Calculated properties

Y4NbN5 [I4], (110) surface, 10.6 Å film; HSE06 (remark: doubtful: it includes the strain energy of another functional's geometry); surface energy σ 1.76 J m⁻²
CGe₃Si₂(11-20) slab [#156], 9.2 Å thick; HSE06 (remark: doubtful: it includes the strain energy of another functional's geometry); surface energy σ 0.53 J m⁻²
GdFe2B2 [I4/mmm], (101) surface, 10.0 Å film; rev-vdW-DF2+U+SOC (remark: doubtful: it includes the strain energy of another functional's geometry); surface energy σ 2.69 J m⁻²
Pd₂SnTm(110) slab [#225], 4.7 Å thick; PBEsol+SOC; surface energy σ 0.88 J m⁻²
KMnSb [P4/nmm], (100) surface, 11.4 Å film; SCAN+rVV10 (remark: not the ground state; doubtful: it includes the strain energy of another functional's geometry); surface energy σ 0.61 J m⁻²
B₂Ta₃(101) slab [#127], 7.2 Å thick; HSE06 (remark: doubtful: it includes the strain energy of another functional's geometry); surface energy σ 3.96 J m⁻²
MnPt₂Sc(100) slab [#139], 6.1 Å thick; SevenNet-l3i5 (machine-learned potential); surface energy σ 1.44 J m⁻²
CuGaO₄Sn₂(100) slab [#12], 11.3 Å thick; mBEEF (remark: doubtful: it includes the strain energy of another functional's geometry); surface energy σ 0.15 J m⁻²
Au₃O₄(010) slab [#14], 13.6 Å thick; r2SCAN+rVV10; surface energy σ 1.12 J m⁻²
L10 RhV(110) slab, 15.3 Å thick; PBEsol; surface energy σ 2.88 J m⁻²
VPd11 [Cmmm], (010) surface, 11.6 Å film; HSE06 (remark: doubtful: it includes the strain energy of another functional's geometry); surface energy σ 1.47 J m⁻²
AuInNiSn(010) slab [#12], 10.3 Å thick; r2SCAN; surface energy σ 1.02 J m⁻²